Calculated properties

Task: estimate the HSE06 on r2SCAN geometries result for an O atom (bonded to 2 In and 1 Ga; 2.67 Å from the defect) at an O vacancy (charge +2; the missing O was bonded to 4 In; nearest metals In at 2.2 Å, In at 2.4 Å, In at 2.6 Å, Ga at 2.7 Å and In at 2.8 Å) in amorphous In-Ga-Zn oxide (In:Ga:Zn = 2:3:1) (remark: such values missed their lab check; a learned potential made the glass).
Answer: ¹⁷O quadrupolar coupling constant C_Q 5.81 MHz